ordered GaTe$_{0.5}$Se$_{0.375}$S$_{0.125}$ [P1], cadmium substituting for gallium (Cd$_\text{Ga}$) (site 3 of 8), 1 out of 16
functional: HSE06+D3(BJ)
remark: doubtful
total spin moment m$_s$ of the cell: 0.500 μB
largest on-site spin moment: 0.059 μB